Compound & Symmetry & Method & T$_{MF}$ [K] & Asymptotic Curie temperature [K] & Magnon bandwidth [meV] \\
\hline
cubic CaRh$_{3}$C & Pm$\bar{3}$m & r²SCAN & 43 & 43 & 250 \\